Computed values

rhombohedral magnesium lanthanum chromium oxide (MgLa$_2$CrO$_6$) [R$\bar{3}$] (-0.8% biaxial strain in the (0001) plane) was studied in r2SCAN meta-GGA, where its volume equals 12 Å³/atom.
Within PET-OMAD-S (machine-learned potential), orthorhombic-I HfO2 [Pbca] (+1.5% shear strain between [001] and [010]) is found to have an energy relative to the unstrained cell of 1.031 meV/atom and a shear stress of 2.014 GPa.
Within DFT (PBEsol), triclinic magnesium manganese nitride (Mg$_2$MnN$_3$) [P$\bar{1}$] (-1% uniaxial strain along [001]) is found to have a largest spin moment on one atom of 0.938 μB, an energy relative to the unstrained cell of 0.255 meV/atom and a uniaxial stress, positive in tension of -0.863 GPa.
Within DFT (PBEsol), orthorhombic Rh-Co-Ag compound RhCo$_3$Ag$_2$ [Amm2] is found to have a density of states within about 0.2 eV of the Fermi level of 1.090 states/eV per atom, a spin polarisation near the Fermi level of -70.30 % and a largest spin moment on one atom of 1.821 μB.
AlGa [R-3m] (-1% biaxial strain in the (0001) plane) was studied in DFT (PBEsol), where its density of states within about 0.2 eV of the Fermi level equals 0.398 states/eV per atom and its mean Fermi velocity equals 14.01 10⁵ m/s.
Within DFT (PBEsol), monoclinic Y2O3 [C2/m] (+3% biaxial strain in the (010) plane) is found to have a mean electron effective mass of 1.04 m_e.
rhombohedral manganese chromium iron silicide (Mn$_3$Cr$_5$Fe$_3$Si$_5$) [R3m] (+3% biaxial strain in the (0001) plane) was studied in DFT (PBEsol) (remark: doubtful), where its volume equals 12 Å³/atom.
Within DFT (PBEsol), orthorhombic cadmium mercury zinc selenide (CdHgZn$_3$Se$_5$) [Imm2] is found to have a mean electron effective mass of 0.05 m_e.
hexagonal tantalum diboride (-1.5% uniaxial strain along [0001]) was studied in TPSS, where its calculated band gap equals 0.0 eV. In experiments on unstrained TaB2 (P6/mmm), the band gap is 0 eV (metallic, no gap).
Within MS-PBEl, C16H6Cl2N4 [P21/c] (at 3 GPa) is found to have a calculated smallest direct gap of 1.625 eV.
CH3Cl [P21/c] was studied in SOGGA11 (remark: doubtful: it includes the strain energy of another functional's geometry), where its formation energy equals -0.1 eV/atom.
trigonal calcium iron niobium oxide (Ca$_3$FeNb$_2$O$_9$) [P$\bar{3}$m1] was studied in PBEsol+DMFT, where its largest lasting moment of a d shell in the paramagnet equals 3.761 μB and its largest instantaneous moment of a d shell equals 3.803 μB.